DFT results

clean Cu(111) surface, surface Cu atom (bonded to 9 Cu, and to As of the adsorbate; level with the adsorbate-free surface's top heavy atom; one of 3 alike) beside reacted AsCl3 (split into As (on Cu) and 3 × Cl (on Cu)), surface coverage 1.14 nm⁻² by r2SCAN on r2SCAN+rVV10 geometries (remark: other products may be lower) -> atoms-in-molecules (AIM) charge on Cu in the ground state -0.02 e, Bader charge on Cu in the core-hole state, including the charge of the hole 0.48 e, initial-state Cu 2p3/2 CLS range over like atoms (max − min) 0.17 eV